formula & symmetry & case & theory & remark & result \\
\hline
MgZnO$_2$ (Pmc21) with Cl replacing 3.12% of the O atoms, i.e. 1.3×10²¹ Cl atoms per cm³ & - & ordered alloy, periodic array of neutral dopants, site beside 2 Mg and 2 Zn, at the undoped r2SCAN lattice, site symmetry m & DFT (r2SCAN) & not checked against measurements; another form is close in energy, and other methods may prefer it & spin–orbit coupling (SOC) contribution to the Fermi level position above the conduction band bottom for rigid-band filling of the pure host to the same electron density 0.000 eV \\
a-InZnO (In:Zn = 2:1) & - & O atom (bonded to 1 In and 3 Zn; to 1 In and 2 Zn without the defect; 3.21 Å from the defect) at two interstitial H from a split H2 (charge 0; as one H on metal and a hydroxyl; the metals nearest to either H are Zn at 1.6 Å, Zn at 1.7 Å, In at 2.6 Å, Zn at 2.6 Å and In at 2.6 Å) & LAK on r2SCAN geometries & such values missed their lab check; a learned potential made the glass; the sign means little, as η is near 1 & C_Q(¹⁷O) 1.89 MHz \\
antipolar orthorhombic (Pbca) HfO$_2$ doped with 6.25 cat.% Sc, charge-compensated by oxygen vacancies on 1.56% of the O sites & - & epitaxially strained to the (001) plane of the polar phase at -2% biaxial strain, in its own lowest-energy orientation, single Hf$_{30}$Sc$_2$O$_{63}$ SQS & DFT-LDA & not checked against measurements & calculated bandgap (counting any defect levels) 3.56 eV \\
amorphous Ga-Zn oxide (Ga:Zn = 5:1) & - & Ga atom (bonded to 4 O; 2.33 Å from the defect) at an O vacancy holding one H (charge +1; as H on metal; the missing O was bonded to 2 Ga and 1 Zn; nearest metals Ga at 1.7 Å, Zn at 2.0 Å, Ga at 2.5 Å, Ga at 2.8 Å and Ga at 3.2 Å) & LAK on r2SCAN geometries & such values missed their lab check; a learned potential made the glass & C_Q (e²qQ/h) of ⁷¹Ga 26.3 MHz \\
HfZrO4 & Pc & Al on Hf's site next to N on O's site, polar orthorhombic phase, Hf and Zr in alternate (001) planes, charge +3, spin 1/2, on the O site with 2 Hf and 1 Zr at a mean 2.11 Å, about C1 symmetry, nucleus: Zr with 7 O at 2.05 to 2.32 Å, 3.11 Å from the atom with the most spin & PBEsol on HSE06 geometries & - & ⁹¹Zr nuclear quadrupole coupling constant (NQCC) -23.9 MHz; N↑ − N↓ in the atom's Voronoi cell 0.014 electrons \\
monoclinic HfO$_2$ & P2$_1$/c & Lu replacing Hf complexed with S replacing O (Lu$_{\mathrm{Hf}}$–S$_{\mathrm{O}}$), energetically preferred configuration in each charge state & DD-r2SCAN & not checked against measurements & defect relaxation volume in charge state +3 at E$_F$ = E$_{VBM}$ 9.4 Å^3; relaxation volume (charge state +3, electron reservoir at the CBM) 13.1 Å^3; linear strain dependence of the formation energy under in-plane biaxial tension on (001), defect charge +3, Fermi level pinned at the valence band edge -273 meV/%; formation energy change per unit tensile strain under [100] uniaxial stress, q = +3, E$_F$ at the valence band maximum -26 meV/% \\
HfSi by thermal ALD from Hf(N(CH$_3$)$_2$)4 (first pulse), SiCl$_4$ (second pulse) and H$_2$ (third pulse) on the Si-terminated HfSi(210) surface (axes b < c < a) & - & doses: 10 Pa for 2 s then 100 Pa for 10 s then 100 Pa for 10 s, with 5 s purges & a mean-field microkinetic model on RPBE//rev-vdW-DF2 (worse than guessing on published processes) & this model missed its lab check; growth from the precursor alone may be false; the model has no sink for the precursor's carbon, so any that stays limits growth; saturation is unsure, as dense layers rebuild the surface; no growth of HfSi; that may be false, as this functional puts deposition too far uphill & net number of Hf atoms deposited per unit area per cycle at 400 °C 0.00 atoms/nm²; net number of Si atoms deposited per unit area per cycle at 400 °C 0.00 atoms/nm² \\
gaseous Ge(OEt) & - & name: ethoxogermanium & binary-encounter-Bethe (BEB) theory on G0W0 levels//ωB97X-D3(BJ) & not checked against measurements & Maxwellian electron-impact ionization rate coefficient at T$_e$ = 2 eV 9e-16 m³/s; Maxwellian electron-impact ionization rate coefficient at T$_e$ = 3 eV 4.6e-15 m³/s; Maxwellian electron-impact ionization rate coefficient at T$_e$ = 5 eV 2.1e-14 m³/s; Maxwellian electron-impact ionization rate coefficient at T$_e$ = 10 eV 9.2e-14 m³/s \\
hydroxylated β-Ga$_2$O$_3$(010) with a terminal-OH coverage of 5.8 per nm² and a bridging-OH coverage of 5.8 per nm² & - & reaction O-SnMe3* + H2O → O-SnMe2(OH)* + CH4 (co-reactant's ligand exchange; following O-H* + SnMe4 → O-SnMe3* + CH4; the grafted Sn is bonded to one O of the surface), 1.37 nm² surface cell & transition-state theory on HSE06-D3(BJ)//r2SCAN+rVV10 & r2SCAN+rVV10 missed its lab check on barriers & log10[k(300 °C)/s⁻¹], starting from the adsorbed state 0.4; log10[k(400 °C)/s⁻¹], starting from the adsorbed state 2.1 \\
Cl added to a regular C-C bond near the SiO$_2$/4H-SiC polar-face interface (model 4) & - & interface 1 (SiO$_2$ on the silicon face, (0001), of 4H-SiC), 1.1 Å into the 4H-SiC & HISS & one site in one model; the passivant doesn't stay bonded at the defect; its depth differs with its charge; not checked against measurements & E$_b$(Cl) at constant q = -1 (vs. free Cl atom, E$_b$ > 0 means bound) 2.92 eV; energy cost of removing the bound Cl as a free atom with E$_F$ at mid-gap of 4H-SiC 0.08 eV; Cl binding energy E$_b$ (free-atom reference, positive if bound, E$_F$ at the 4H-SiC CBM) 1.92 eV \\
single Al adatom at an A step (with a square microfacet) of Au(111) & - & - & transition-state theory on r2SCAN+rVV10 & this method missed its lab check on barriers; the adatom is metastable, as it's lower once it enters or rearranges the surface & hopping rate per path along the step edge, at its foot, at 25 °C 11 s⁻¹; hopping rate per path along the step edge, at its foot, at 100 °C 2600 s⁻¹; hopping rate per path along the step edge, at its foot, at 250 °C 1.3e+06 s⁻¹; hopping rate per path along the step edge, at its foot, at 400 °C 4.3e+07 s⁻¹ \\
In monovacancy near the interface of Al$_2$O$_3$-capped, As-terminated In$_{0.5}$Ga$_{0.5}$As(001) & - & In$_{0.5}$Ga$_{0.5}$As side of interface 2, 8.4 Å in, lower (001) face of In$_{0.5}$Ga$_{0.5}$As with As termination against Al$_2$O$_3$, 4 As first neighbours & hybrid DFT (HSE06) & one site in one model; the defect moves or rebonds away from this site; this method missed its lab check & isotropic In-115 hyperfine coupling constant of the atom with the largest spin density, charge state +2 2013.3 MHz \\